When orthorhombic La4O4Se2S in No. 38 is calculated with Boltzmann equation in the hybrid HSE06, the off-diagonal share of the phonon thermal conductivity at 300 K calculated with HSE06 is 7.00 %, the anisotropy factor κ_lat(max)/κ_lat(min) at T = 300 K from the BTE with the HSE06 hybrid functional is 2.56, the smallest eigenvalue of κ_lat (HSE06, phonon BTE, T = 300 K) is 2.03 W m-1 K-1, the HSE06 average phonon linewidth-to-frequency ratio at 300 K is 2.3 % and the orientationally averaged κph at T = 300 K from the BTE with HSE06 force constants is 3.69 W m-1 K-1. When the (10-17) rhombohedral Hf3B2C2 surface in No. 166 is calculated with r²SCAN, the E_vac − EF is 3.98 eV.